DFT results

## GeSe in Cmcm
r2SCAN+rVV10 results
ρ: 4.80 g/cm3
signed distance to the hull of all other phases (positive above): 30 meV per atom
E_coh: 3.59 eV/atom
Fermi-level density of states: 0.07 per eV per atom
expt.: GeSe (Pnma): cohesive energy 642 kJ/mol (heats of formation); GeSe (orthorhombic, Pnma): density 5.52 g/cm³

## HfZr2Rh3 in Cmcm
r2SCAN+rVV10 results
computed band gap: 0.00 eV